Calculated properties

Task: estimate the r2SCAN+rVV10 result for monoclinic Sr₃Ga₂Sb₄ [No. 15] (evaluated at temperature T = 600 K).
Answer: lattice thermal conductivity κL of an individual 100 nm crystallite along the a axis 0.62 W m-1 K-1, intragranular κ_lat along the b axis (grain size 100 nm) 0.73 W m-1 K-1 and lattice contribution to the thermal conductivity along c within one grain of size 100 nm 0.52 W m-1 K-1

Task: estimate the r2SCAN+U result for Rb3FeO3 [C2/m] (at 300 K).
Answer: lattice thermal conductivity κL of an individual 100 nm crystallite along the a axis 1.0 W m-1 K-1, intragranular κ_lat along the b axis (grain size 100 nm) 0.64 W m-1 K-1 and lattice contribution to the thermal conductivity along c within one grain of size 100 nm 0.82 W m-1 K-1

Q: What does DFT-r2SCAN give for defect chalcopyrite CdAl2S4 [I-4] (at 300 K)?
A: The lattice thermal conductivity κL of an individual 100 nm crystallite along the a axis is 3.1 W m-1 K-1, the intragranular κ_lat along the b axis (grain size 100 nm) is 3.1 W m-1 K-1 and the lattice contribution to the thermal conductivity along c within one grain of size 100 nm is 3.0 W m-1 K-1.

Task: estimate the r2SCAN+U result for brownmillerite-type Ca₂FeGaO₅ (evaluated at temperature T = 600 K).
Answer: lattice thermal conductivity κL of an individual 100 nm crystallite along the a axis 1.9 W m-1 K-1, intragranular κ_lat along the b axis (grain size 100 nm) 2.0 W m-1 K-1 and lattice contribution to the thermal conductivity along c within one grain of size 100 nm 2.0 W m-1 K-1